Simulation summary

When amorphous Er0.6Ga0.4O1.5 on GaN is calculated with r2SCAN with hybrid band edges (remark: a learned potential made the glass; this method failed a lab check: barrier for electrons; 4f levels left out), the electron tunneling barrier is 1.067 eV.
We ran r2SCAN with HSE06 band edges on the Hf$_{2}$Si/Si(001) metal-semiconductor junction, with P segregated at the interface (remark: this method failed its lab check) and found that its electron injection barrier is 0.36 eV and its hole injection barrier is 0.76 eV.